DFT-r2SCAN run on hexagonal Ge3Hf5 (No. 193), ruthenium incorporated on the hafnium sublattice (15-fold site), 1 in 20 finished: a-axis length = 7.943 Å, lattice parameter c = 5.523 Å, mean distance between the dopant and its 15 nearest neighbours = 3.173 Å, ΔV_atom/V_atom = -1.113 %
rVV10 run on monoclinic Br6CaPb2 (No. 12), isolated sheet, 1 layer finished: hole conductivity effective mass (directional harmonic mean) = 1.645 m_0
DFT-HSE06 run on orthorhombic Fe7NiRh2Ta2 (No. 35), close pair finished: density of states within about 0.4 eV of the Fermi energy = 0.535 states/eV per atom, spin polarization near the Fermi level = -34.37 %, cell spin magnetic moment = 39.59 μB, largest single-site spin moment (m_max) = 3.040 μB
DFT-PBEsol run on Ni12P5 (P-1) finished: density of states within about 0.4 eV of the Fermi energy = 0.551 states/eV per atom